Simulation summary

Mo4S6SeTe in P3m1 by GFN1-xTB (tight binding) (remark: doubtful: it relaxed to a cell whose proportions differ from the given one's by over 8%) → V/N 18.3 Å3/atom
BaPbZrNbO6 in P4/nmm by PBEsol → DOS within ~0.4 eV of E_F 0.276 states/eV per atom, energy relative to the ordered F-43m structure 3.055 meV per atom